First-principles data

crystal  space group  case  functional  lowest zone-center optical phonon frequency (negative if imaginary) [cm⁻¹]
C5H6O2  P21/c  at 3 GPa  r²SCAN+D3(BJ)  60.27
trigonal GeMn$_2$F$_6$  P$\bar{3}$1m, No. 162  -  MACE-MPA-0 (machine-learned potential)  -130.5
monoclinic SnNiCu$_4$  C2, No. 5  -  MACE-MPA-0 (machine-learned potential)  78.71
rhombohedral BiSc$_2$S  R$\bar{3}$m, No. 166  -  PBEsol  127.8